{"compound": "C2N2Te3", "space_group": "No. 62", "method": "mBJ", "remark": "doubtful", "hole mass (harmonic mean over directions) [m_e]": 1.011}
{"compound": "Mg4IrNiIn2", "space_group": "No. 187", "method": "HSE06 hybrid DFT", "bulk modulus [GPa]": 81}
{"compound": "Ba2PbS3", "space_group": "No. 164", "method": "WC", "bulk modulus [GPa]": 51}
{"compound": "ZrSn4S4Se6", "space_group": "No. 156", "method": "HSE12", "onset of strong absorption (10 per μm) [eV]": 2.542, "reflectance at 589 nm [%]": 28.39, "refractive index at 589 nm": 3.280, "extinction coefficient at 589 nm": 0.054, "refractive index at 193 nm": 2.691, "extinction coefficient at 193 nm": 2.288}
{"compound": "ZrNi2Al5", "space_group": "No. 139", "method": "r2SCAN meta-GGA", "formation energy [eV/atom]": -0.64}
{"compound": "SnPb2TeO4Br2", "space_group": "No. 38", "method": "r2SCAN meta-GGA", "volume [Å³/atom]": 20.4}
{"compound": "BTe3O3F15", "space_group": "No. 176", "system": "(0001) in-plane biaxial strain of +1.5%", "method": "HSE06+D3", "strain normal to the (0001) plane [%]": -0.071}
{"compound": "Fe6ZnGe", "space_group": "No. 123", "method": "GGA-PBEsol", "formation energy [eV/atom]": -0.06}